DFT results

Calculations on N2H8Rb3Al4TaF22 [P1] with derived from DFT (r²SCAN) yield an E_g (r2SCAN starting point of G0W0) of 3.05 eV.
With derived from DFT (r²SCAN), we obtain for Rb2W2O3(O2)4·3H2O [P-1] an E_g (r2SCAN starting point of G0W0) of 3.54 eV.
With derived from DFT (r²SCAN), we obtain for Rb3Al2NO2F10 [Pmm2] an E_g (r2SCAN starting point of G0W0) of 2.03 eV.
Calculations on TiZr3Pb4O12 [I4mm] with derived from DFT (r²SCAN) yield an E_g (r2SCAN starting point of G0W0) of 2.71 eV.
Calculations on Li2Se2O7 [P-1] with derived from DFT (r²SCAN) yield an E_g (r2SCAN starting point of G0W0) of 4.22 eV.
Calculations on PtS [I4/mmm] with derived from DFT (r²SCAN) yield an E_g (r2SCAN starting point of G0W0) of 0.31 eV.